Simulation summary

| crystal | space group | system | functional | result |
|---|---|---|---|---|
| Sm2OS2 | P21/c | (10-2) surface | the study of adsorption in HSE06+D4 (starting from r²SCAN's structures) | CO adsorption energy (HSE06+D4) -0.49 eV |
| monoclinic GeAs | C2/m | - | HSEsol | net magnetization 0.0 μ_B/atom |
| Mg$_2$Sn$_3$Se$_5$S$_3$ | P2$_1$3 | - | r²SCAN+rVV10 | V/N 24 Å3/atom |
| RaCaSiO$_4$ | Pnma | - | DFT-r2SCAN | B$_0$ 88 GPa |
| SnTa$_4$Nb$_4$O$_{21}$ | P2/c | - | DFT-r2SCAN | shear modulus G 69 GPa; Young's modulus of elasticity 175 GPa |
| Ti$_3$O (11-22) surface | P-31c | - | r²SCAN+rVV10 | work function φ 3.9 eV |
| Na$_4$ZnTeO$_6$ (1 3 1) surface | C2/m | - | DFT-r2SCAN | γ$_{surf}$ 0.7 J/m2 |
| WPt2 | Cmcm | (100) surface | DFT-r2SCAN | γ$_{surf}$ 2.6 J/m2 |